Computed values

CrTi2 in Cmcm, +1.2% [010] uniaxial strain by r²SCAN -> longest distance from Ti to its first shell of neighbours 3.059 Å, mean transverse strain -0.396 %